Simulation summary

Formula & Space group & System & Method & Remark & Result \\
\hline
Ir2 Ni1 Sn1 & P4/mmm, tetragonal & lattice parameters set to Co₂NiSn values & DFT (LDA) & - & D(E) averaged from about 0.2 eV below to about 0.2 eV above EF 0.667 states/eV per atom; average band velocity magnitude at EF 4.009 10⁵ m/s; maximum spin magnetic moment on a single atom 0.000 μB \\
Au4 Cu1 In1 & F-43m, cubic & - & MS-PBEl & - & D(E) averaged from about 0.2 eV below to about 0.2 eV above EF 0.400 states/eV per atom \\
Al1 Pd3 & Fm-3m, cubic & - & BLYP & - & D(E) averaged from about 0.2 eV below to about 0.2 eV above EF 0.368 states/eV per atom; average band velocity magnitude at EF 6.621 10⁵ m/s \\
Ag7 Co1 & Fm-3m, cubic & - & DFT-r2SCAN & not the ground state & D(E) averaged from about 0.2 eV below to about 0.2 eV above EF 0.286 states/eV per atom; near-EF spin polarization -6.53 %; Hill shear modulus 36.93 GPa; VRH Young's modulus 99.42 GPa; second-order elastic constant C11 135.1 GPa; second-order elastic constant C12 93.75 GPa \\
ZrHf4Co & P4/mmm & +1.2% uniaxial strain along [001] & r2SCAN+SOC & - & D(E) averaged from about 0.2 eV below to about 0.2 eV above EF 1.055 states/eV per atom \\
NiGe (nickel germanide) & F-43m, cubic & - & BEEF-vdW & - & D(E) averaged from about 0.2 eV below to about 0.2 eV above EF 0.564 states/eV per atom; average band velocity magnitude at EF 7.309 10⁵ m/s; total energy with respect to the P213 structure 407.0 meV/atom \\
Ag1 Co2 Cu4 Mg1 & Pmm2, orthorhombic & - & DFT-r2SCAN & - & D(E) averaged from about 0.2 eV below to about 0.2 eV above EF 0.402 states/eV per atom; near-EF spin polarization -33.46 %; maximum spin magnetic moment on a single atom 1.794 μB \\
Fe2 O6 Sr1 Zr1 & P4/mmm, tetragonal & - & WC & - & D(E) averaged from about 0.2 eV below to about 0.2 eV above EF 0.479 states/eV per atom; near-EF spin polarization -59.40 %; maximum spin magnetic moment on a single atom 2.089 μB \\
As1 Cd1 I1 & P2₁/m, monoclinic & (001) in-plane biaxial strain of +3%, no out-of-plane cell relaxation & rVV10 & - & D(E) averaged from about 0.2 eV below to about 0.2 eV above EF 0.219 states/eV per atom; strain energy Es 10.51 meV/atom; average in-plane stress (tensile positive) 1.500 GPa \\
Zr4Mg & C2/m & - & DFT-r2SCAN & - & D(E) averaged from about 0.2 eV below to about 0.2 eV above EF 1.038 states/eV per atom \\
Ca2In & Cmcm & at 3 GPa & TASK & - & D(E) averaged from about 0.2 eV below to about 0.2 eV above EF 0.529 states/eV per atom \\
ordered Hf₀.₅Zr₀.₅B₂ & P6/mmm, hexagonal & (10-10) in-plane biaxial strain of -2% & r2SCAN+D3(BJ)-ATM & - & D(E) averaged from about 0.2 eV below to about 0.2 eV above EF 0.096 states/eV per atom; strain energy Es 16.55 meV/atom; average in-plane stress (tensile positive) -13.76 GPa \\